First-principles data

Task: estimate the r2SCAN+rVV10 result for monoclinic BiMnSe$_2$I (C2/m) (T = 300 K).
Answer: κ$_{ph}$ ∥ a 0.77 W/(m·K), κ$_{lat}$ (b axis) 1.4 W/(m·K) and lattice thermal conductivity κ$_l$ in the c direction 0.76 W/(m·K)

Task: estimate the r2SCAN result for orthorhombic CuZnRhO$_4$ (Imma) (T = 300 K).
Answer: κ$_{ph}$ ∥ a 21 W/(m·K), κ$_{lat}$ (b axis) 27 W/(m·K) and lattice thermal conductivity κ$_l$ in the c direction 21 W/(m·K)

Q: What does r2SCAN give for triclinic BaAlSi$_5$O$_2$N$_7$ (P1) (T = 300 K)?
A: The κ$_{ph}$ ∥ a is 7.9 W/(m·K), the κ$_{lat}$ (b axis) is 6.6 W/(m·K) and the lattice thermal conductivity κ$_l$ in the c direction is 6.4 W/(m·K).

Q: What does r2SCAN give for monoclinic BaYInO$_4$ (P2$_1$/c) (T = 600 K)?
A: The κ$_{ph}$ ∥ a is 2.0 W/(m·K), the κ$_{lat}$ (b axis) is 2.0 W/(m·K) and the lattice thermal conductivity κ$_l$ in the c direction is 2.0 W/(m·K).

Task: estimate the r2SCAN+rVV10 result for montroydite (HgO) (Pnma) (at 300 K).
Answer: lattice contribution to the thermal conductivity 4.6 W/(m·K), lattice thermal conductivity κ$_{pure}$ of isotopically pure material 4.6 W/(m·K), lattice thermal conductivity κ$_L$ for 100 nm grains 4.0 W/(m·K), lattice heat diffusivity 2.1 mm²/s, isochoric volumetric heat capacity 2.22 MJ/(m³ K) and anharmonic phonon line width in % of frequency (heat-capacity-weighted average) 3.9

Task: estimate the r2SCAN+rVV10 result for CsCd4As3 (P4/mmm) (at 300 K).
Answer: κ$_{ph}$ ∥ a 1.4 W/(m·K), κ$_{lat}$ (b axis) 1.4 W/(m·K) and lattice thermal conductivity κ$_l$ in the c direction 0.54 W/(m·K)

Q: What does r2SCAN+rVV10 give for orthorhombic Sr$_2$BiAlSe$_5$ (Cmc2$_1$) (T = 600 K)?
A: The κ$_{ph}$ ∥ a is 1.2 W/(m·K), the κ$_{lat}$ (b axis) is 0.48 W/(m·K) and the lattice thermal conductivity κ$_l$ in the c direction is 0.54 W/(m·K).

Q: What does r2SCAN+rVV10 give for monoclinic Sr$_3$Si$_2$As$_4$ (C2/c) (T = 300 K)?
A: The lattice contribution to the thermal conductivity is 3.6 W/(m·K), the lattice thermal conductivity κ$_{pure}$ of isotopically pure material is 3.7 W/(m·K), the lattice thermal conductivity κ$_L$ for 100 nm grains is 2.5 W/(m·K), the lattice heat diffusivity is 2.5 mm²/s, the isochoric volumetric heat capacity is 1.44 MJ/(m³ K) and the anharmonic phonon line width in % of frequency (heat-capacity-weighted average) is 0.98.